Task: estimate the SevenNet-l3i5 (machine-learned potential) result for Au2Ag3Pd5Mg2 in Cm, no. 8.
Answer: bulk modulus B0 115 GPa

Q: What does r²SCAN give for the Ag2Au2La (100) surface in I4/mmm, no. 139 (film thickness 10.0 Å)?
A: The N(E) within ~0.2 eV of EF is 0.459 states/eV per atom.

Q: What does PBEsol give for the Sc2SbS (001) surface in Pnma, no. 62 (film thickness 13.1 Å)?
A: The work function φ is 2.36 eV.

Q: What does rVV10 give for the point defect Li_S (site 2 of 2) in S in P3_2, no. 145 (on 1 of 27 sublattice sites)?
A: The M_tot per cell is 1 Bohr magnetons and the highest spin magnetic moment among all atomic sites is 0.172 Bohr magnetons.

When undoped CuYO2 (phase not stated) is measured, the optical gap is 3.5 eV.
Q: What does HSE06 give for the point defect Lu_Y in 2H-CuYO2 (on 1 of 8 sublattice sites)?
A: The calculated largest gap near EF is 3.947 eV and the calculated energy gap between occupied and unoccupied states is 3.947 eV.

Q: What does HSE06 give for the (001) surface of NiAu2 in C2/m (13.4 Å film) (remark: doubtful)?
A: The work function φ is 4.67 eV.

Q: What does PBEsol give for the (101) surface of Gd2CoAl4Ge2 in I4/mmm (8.0 Å film)?
A: The average distance from each atom to its closest neighbor is 2.571 Å, the distance between the top and bottom atomic planes of the slab is 7.161 Å and the separation of the closest pair of atoms is 2.331 Å.

Q: What does HISS give for the point defect Ta_Zr in Al3Pd4Zr in R-3m, no. 166 (on 1 of 4 sublattice sites)?
A: The N(E) within ~0.4 eV of EF is 0.351 states/eV per atom.

Q: What does rVV10 give for AsP3 in P-1, no. 2?
A: The E_f is 0.03 eV/atom.

Q: What does r²SCAN give for the point defect Sc_Pt (q = 0) (site 2 of 2) in GaPt4Sc5 in P4/mmm, no. 123 (calculated in a cell of 40 atoms)?
A: The mean outward relaxation of the nearest neighbours around the defect is 0.136 Å and the largest host-atom relaxation distance is 0.424 Å.

Task: estimate the HISS result for GaZn2AgO4 in I-42m, no. 121.
Answer: calculated smallest valence-to-conduction band gap at the same k-point 2.786 eV

Task: estimate the SCAN0 result for Sn substituting for Nb in NbAsO5 in P4/n (1 in 4).
Answer: calculated energy gap between occupied and unoccupied states 3.292 eV, M_tot per cell 1 Bohr magnetons and highest spin magnetic moment among all atomic sites 0.775 Bohr magnetons